Simulation summary

C12H9InO6 [Pmc2_1, orthorhombic] by r2SCAN+rVV10 shifted to the HSE06 gap => refractive index at long wavelengths 1.89, electronic permittivity 3.56, refractive index at 589 nm 1.97, birefringence at long wavelengths 0.536, birefringence at 589 nm 0.658, Abbe number 12
iron platinum tin oxide (FePtSnO6) [P4_2nm, tetragonal] by HSE06 => computed least direct gap 0.94 eV
FePd14Au intermetallic [Amm2, orthorhombic] by r2SCAN => computed band gap 0.00 eV
SrMgRh intermetallic [I4/mmm, tetragonal] by r2SCAN => quadrupole coupling size (Mg) 11.3 MHz, highest NQR line (Mg) 3.08 MHz, field gradient Vzz (Rh) -5.26 ×10²¹ V/m², field gradient's asymmetry (Rh) 0.00
C10H8N4O2 [P-1, triclinic] by r2SCAN+rVV10 => electrons per atom (filled shells, C 2p) 2.7, band centre from the valence band top (filled shells, C 2p) -5.17 eV, electrons per atom (filled shells, H 1s) 0.7, band centre from the valence band top (filled shells, H 1s) -6.13 eV, electrons per atom (filled shells, O 2p) 4.4, band centre from the valence band top (filled shells, O 2p) -3.34 eV
gallium aluminum nitride (GaAl3N4) [Pm, monoclinic] by r2SCAN => hole mass (at 3° from a) 1.4 m_e, hole mass (along b) 1.7 m_e, hole mass (at 3° from the normal to the ab plane) 3.2 m_e
lithium silver copper chloride (LiAg2CuCl6) [P1, triclinic] by r2SCAN => site moments (Cu) -0.54 μB
In1 P2 Rb2 S7 [C2/m, monoclinic] by r2SCAN+rVV10 => energy above hull 0.0 meV/atom, cohesive energy 3.60 eV/atom, density 2.96 g/cm³
La2Au2Ga3 intermetallic [C2/m, monoclinic] by r2SCAN => plasma frequency 3.77 eV, rms Fermi velocity 4.50 ×10⁵ m/s, resistivity times mean free path 17.3 ×10⁻¹⁶ Ω m², lowest plasma frequency 3.64 eV, highest plasma frequency 3.94 eV, resistivity times mean free path along best axis 15.0 ×10⁻¹⁶ Ω m²
Mg4Au3Sn intermetallic [R-3m, rhombohedral] by r2SCAN => permittivity at 633 nm (ε1) -30, permittivity at 633 nm (ε2) 12
Ti2NiGa3 intermetallic [Pmm2, orthorhombic] by r2SCAN => unscreened plasma energy of free electrons 2.84 eV, least unscreened plasma energy over polarisations 1.70 eV, lowest plasmon 15.38 eV, sunlight absorbed by an opaque piece 45 %, daylight through a 10 nm film 27 %, width of hyperbolic range 0.00 eV
titanium niobium nitride (Ti5NbN6) [C2/m, monoclinic] by r2SCAN => wavelength (dip in reflectance) 400 nm, reflectance (dip in reflectance) 13 %